First-principles data

crystal & system & method & remark & result \\
\hline
AlClI2 adsorbed on Al/Co-terminated CoAl(110) & - & r2SCAN+rVV10//rev-vdW-DF2 & the same calculation in rev-vdW-DF2 missed its lab check; an adsorbate has partly split; some starts fell apart, so it may be short-lived; the slab's lower magnetic state isn't used & chemisorption or physisorption energy (negative if bound) -3.88 eV; formation energy taking Al(s), HCl(g), HI(g) and H$_{2}$(g) as the reference states -6.80 eV \\
low-cristobalite SiO$_{2}$(101) (single-silanol coverage: 4.9 nm⁻²) & band of the bend of OH bonded to Si (the 2nd highest in wavenumber of 3 such; one mode per cell) at the reacting site after the step O-H* + Si(nPr)(OMe)3 → O-Si(nPr)(OMe)2* + MeOH, lateral cell size 1.6 nm² & GGA-PBEsol & not checked against measurements; the product may have lower forms & absolute IR intensity A per cell (E-field perpendicular to the surface) 4.0 km/mol \\